First-principles data

| Crystal | Space group | Case | Functional | Result |
|---|---|---|---|---|
| LuCuCoP2 | I-4m2 | (100) surface, 5.6 Å film | PBEsol | average DOS within approximately ±0.2 eV of the Fermi level 0.650 states/eV per atom |
| Co5Ni2 | No. 12 | - | PBEsol | average DOS within approximately ±0.2 eV of the Fermi level 0.991 states/eV per atom; spin polarization ratio near the Fermi energy -69.56 %; Hill-averaged shear modulus GH 120.0 GPa; Hill-averaged Young's modulus 308.6 GPa; largest atomic spin magnetic moment 1.675 Bohr magnetons; Poisson's ratio (Voigt–Reuss–Hill average) 0.286 |